Computed values

r2SCAN+rVV10 gives the etch step (*Si)2(*SiH)CH + F2(g) → (*Si)(*SiH)CHF + *SiF (F2 breaking the C-Si back bond; C in place of the reacting Si atom) on Si(100)-(2×1), with one H on each dimer atom (1.18 nm² cell) (remark: its k-points omit Γ, so the gap may be too wide) an E_HOMO − E_vac of the slab before reaction of -5.20 eV, a vacuum-referenced lowest unoccupied eigenvalue of the slab prior to the step of -3.56 eV, a position of the slab's highest occupied electronic level after the step and loss of any gaseous product (vacuum level set to zero) of -5.48 eV and a vacuum-referenced energy of the slab's lowest unoccupied state after reaction and desorption of any volatile product of -3.65 eV.
harmonic transition-state theory on optB88-vdW//rev-vdW-DF2 predicts that the reaction Si3H8* → SiH3SiHSiH3* + H* on Si-terminated TaSi2(10-12) precovered with 15.7 F per nm² (1.53 nm² cell) (remark: the same calculation in rev-vdW-DF2 missed its lab check on clean surfaces' barriers; the layer has a lower arrangement that the search missed; the surface itself rearranges; counts from the reactant's rearranged layer; the top may be too high, as its layer is in a higher form than the reactant's; the search may have missed a lower arrangement of the layer; may include a further rebuilding of the surface) has a decadic logarithm of the reactive sticking coefficient at 300 °C in the absence of blocking by the layer of -11.7.
r2SCAN+rVV10 predicts that the reaction O-H* + O-TiI3* → (O)2TiI2* + HI (later ligand exchange; following O-H* + TiI4 → O-TiI3* + HI; the grafted Ti is bonded to one O and one OH of the surface) on hydroxylated anatase TiO₂(001) (4.7 terminal OH nm⁻²) (1.28 nm² slab cell) has a R(H-I) in the transition-state geometry, new bond of 2.05 Å, a d(O–H) at the TS (bond cleaved) of 1.09 Å, a d(Ti–I) at the TS (bond cleaved) of 3.85 Å and a minimum possible magnitude of the imaginary frequency at the saddle point of 20 cm⁻¹.
HSE06 on r2SCAN geometries predicts that an In atom (bonded to 6 O at 2.07 to 2.35 Å) in indium gallium oxide (amorphous, 2 In per 1 Ga) (quenched structure 4, no defects) (remark: such values missed their lab check, which had only other elements; a learned potential made the glass) has a ¹¹⁵In quadrupolar coupling constant C_Q of 237 MHz.
DFT-r2SCAN predicts that an O atom (bonded to 2 In and 2 Zn; 3.57 Å from the defect) at interstitial H (charge -1; as a hydroxyl; nearest metals Zn at 2.4 Å, Zn at 2.5 Å, Zn at 2.6 Å, Zn at 2.8 Å and In at 3.3 Å) in indium zinc oxide (amorphous, 1 In per 1 Zn) (remark: such values missed their lab check; a learned potential made the glass; it may ionize in a larger cell; metals trap two of the electrons, and in HSE06 such forms are almost never as stable as charge +1) has an oxygen-17 quadrupolar coupling C_Q of 1.06 MHz and a quadrupole asymmetry parameter η of 0.86.
DFT-HSE06 predicts that a substitutional chlorine impurity at the carbon site neighboring a substitutional boron impurity at the carbon site (Cl_{C}–B_{C}) in 4H-SiC (4H polytype, charge -1, spin 1/2, on the hexagonal site of C and the quasi-cubic site of C, about C1 symmetry, nucleus: B with 4 Si at 1.86 to 1.93 Å, part of the defect, 5.34 Å from the atom with the most spin) has a nuclear quadrupole coupling constant of ¹¹B of -0.38 MHz, a η of 0.13, an integrated spin magnetization in the atom's Voronoi volume of 0.002 electrons and a net p-electron spin within the atom's projector augmented-wave sphere of 0.001 electrons.
rev-vdW-DF2 predicts that the band of the bend of NH bonded to two Si (the lower in wavenumber of 2 such; one mode per cell) at the reacting site before the step N-H* + Hf(NEtMe)4 → N-Hf(NEtMe)3* + HNEtMe on β-Si₃N₄(0001) surface terminated with 6.0 NH₂ and 6.0 NH per nm² (lateral cell size 1.5 nm²) (remark: not checked against measurements) has a per-cell infrared absorption intensity for light polarized normal to the surface of 0.2 km/mol.
r2SCAN-D4/SMD//B3LYP-D4 predicts that the aqueous cleavage of the Zn-Se bond of Zn(OH)(H2O)2-SeH (a cluster model of ZnSe) by acid hydrolysis with H3O⁺ (3 further explicit waters, etchant at 1 mol/L, hydrolysis) (remark: this method missed its lab check; the change with temperature is unreliable; the metal has fewer neighbors than in many solids, so may react far more easily than its film; the metal may hold too few waters; ωB97M-V's barriers on metals are below measured ones) has a log10 of the per-bond transition state theory rate in s⁻¹ at 80 °C in 1 M etchant of 5.8 and a log10 of the per-bond transition state theory rate in s⁻¹ at 160 °C in 1 M etchant of 7.2.
r2SCAN+rVV10 gives a surface Ge atom (bonded to 3 Ge, and to C of the adsorbate; 1.5 Å below the adsorbate-free surface's top heavy atom) beside reacted ZnEt2 (split into C2H6OZn (with OH from the slab, on O) and C2H5 (on Ge)) on OH- and H-passivated Ge(100)-2×1 (one of each per dimer, OH lining one side of the row and H the other) (surface concentration Γ = 0.78 nm⁻²) (remark: other products may be lower) a minimum bond distance r_min(Ge–Ge) of 2.45 Å, a d_max(Ge–Ge) of 2.50 Å and a substrate–adsorbate bond distance d(Ge–C) of 1.98 Å.
DFT-r2SCAN gives an O atom (bonded to 3 In and 1 Ga at 1.98 to 2.29 Å) in amorphous InGaZnO_x (In/Ga/Zn molar ratio 3/2/1) (quenched structure 3, no defects) (remark: such values missed their lab check; a learned potential made the glass) an oxygen-17 quadrupolar coupling C_Q of 3.22 MHz and a quadrupole asymmetry parameter η of 0.75.
r2SCAN+rVV10//rev-vdW-DF2 gives the reaction IrCl(CO)* → IrCl* + CO* on Si-terminated IrSi(011) (axes b < a < c) precovered with 2.5 Cl per nm² (simulation cell of 1.57 nm² in the surface plane) (remark: the same calculation in rev-vdW-DF2 missed its lab check on clean surfaces' barriers; an adsorbed state may be short-lived) an E_TS − E_IS, with the adsorbed reactant as initial state of 1.15 eV.
DFT-PBEsol predicts that the band of the O-H stretch of hydrogen-bonded OH bonded to In and Si (one mode per cell) at the reacting site after the step In-O-H* + HfCl4 → In-O-HfCl3* + HCl (earlier: InMe3 binds at O-H and loses Me as CH4, then H2O replaces the grafted group's Me with OH, releasing CH4 (twice)) on α-cristobalite SiO₂(101) surface with 4.9 single silanol groups per nm² (lateral cell size 1.6 nm²) (remark: another conformer than in r2SCAN+rVV10; the product may have lower forms) has an average length of the bonds undergoing the stretching vibration of 1.013 Å.
rev-vdW-DF2 predicts that a single Y adatom on TiN(111) with 1 ML of O occupying the sites of the next N layer (remark: the same calculation in r2SCAN+rVV10 missed its lab check on barriers; an idealized termination) has a minimum activation energy for surface diffusion by hopping of 0.828 eV.
PBEsol (partly with r2SCAN force constants) + T-matrix and Boltzmann transport gives a substitutional carbon impurity at the oxygen site (C_{O}) in beta-Ga₂O₃ (C2/m) (3-coordinated O site (2 tetrahedral Ga neighbours), q = -1, spin-polarized with 1 unpaired electron, phonon–free-carrier scattering excluded, N_defect = 1×10²⁰ cm⁻³) (remark: the same calculation in r2SCAN missed its lab check on dopants that give free carriers; leaves out scattering by the defect's spin or reorientation; the longest shear waves are probably too slow) an average inverse relaxation time for phonon-defect scattering at 1 THz (mass term only) of 0.00027 ns⁻¹.
G0W0@ωB97X-D3(BJ)//ωB97X-D3(BJ) gives gaseous BCl2(acac) (name: (acetylacetonato)dichloroborane) (remark: not checked against measurements) a binding energy of the occupied level numbered 16 from the HOMO, degenerate sets counted once of 20.6 eV, a binding energy of the occupied level numbered 17 from the HOMO, degenerate sets counted once of 20.8 eV, a binding energy of the occupied level numbered 18 from the HOMO, degenerate sets counted once of 23.9 eV, a binding energy of the occupied level numbered 19 from the HOMO, degenerate sets counted once of 24.0 eV, a binding energy of the occupied level numbered 20 from the HOMO, degenerate sets counted once of 24.7 eV and a binding energy of the occupied level numbered 21 from the HOMO, degenerate sets counted once of 25.2 eV.
LDA on r2SCAN+rVV10 geometries predicts that free-standing wz-ZnO(0001) (bulk space group P6_3mc, thickness of 7 cation layers) (2×2 cell, with 2 × (OH⁻ added on the positive face and H⁺ added on the negative face), doped with 2 N for O and 1 O vacancy per 36 Å² cell, dopants in the outermost cation layer at the polarization's negative face) (remark: the same calculation in r2SCAN+rVV10 missed its lab check; unsure, as the film's gap is nearly or fully closed in r2SCAN+rVV10 with the dopants in the middle) has a segregation energy (mid-slab reference, negative values favourable) of -1.288 eV per N.